Simulation summary

Calculations on a neutral Te-on-Se antisite in a sheet of Pt3TeS4Se (36-atom cell) with HSE06 hybrid DFT (remark: doubtful) yield an ionization energy of 5.80 eV. Calculations on a sheet of PbGe2Br6 in C2/m (1 layer) with r2SCAN meta-GGA yield an ionization energy of 6.81 eV. With r2SCAN meta-GGA, we obtain for the (010) face of NiMnIn2O6 in No. 14 (5.3 Å film) an ionization energy of 6.02 eV. With SCAN+rVV10, we obtain for the (010) face of GaIn2P2As in No. 8 (4.1 Å film) an ionization energy of 5.53 eV. Calculations on the (110) face of MgSO4 in No. 141 (7.0 Å film) with mTASK yield an ionization energy of 8.25 eV. With r2SCAN meta-GGA, we obtain for the (100) face of ordered HgS0.6Se0.4 in No. 5 (9.5 Å film) an ionization energy of 5.90 eV. With PBEsol+D3, we obtain for the (010) face of ordered HgSe0.2Te0.8 in No. 8 (6.8 Å film) an ionization energy of 5.03 eV. With rSCAN, we obtain for the (11-20) surface of MgCdZnSe3 in P3m1 (10.4 Å film) an ionization energy of 6.10 eV. Calculations on a sheet of CdMn2Br6 in P-31m (1 layer) with BEEF-vdW yield an ionization energy of 6.50 eV. Calculations on the (010) face of AlWO4 in No. 14 (9.0 Å film) with HISS yield an ionization energy of 5.45 eV. Calculations on the (010) face of double perovskite YSr2SbO6 (11.7 Å film) with r²SCAN+SOC yield an ionization energy of 5.87 eV. With HISS, we obtain for the (0001) face of Lu2O3 in No. 167 (9.8 Å film) an ionization energy of 4.84 eV. Calculations on the (010) face of RbSbF3Br in No. 2 (6.8 Å film) with r²SCAN+D4 yield an ionization energy of 6.27 eV. With DFT-LDA, we obtain for the (010) face of ZnBeSe2 in No. 26 (6.6 Å film) an ionization energy of 5.96 eV. With HISS, we obtain for the (11-20) face of Al2InB2As5 in No. 160 (7.6 Å film) an ionization energy of 5.78 eV. Calculations on the (010) face of double perovskite RuNiLa2O6 (8.5 Å film) with HISS yield an ionization energy of 6.10 eV.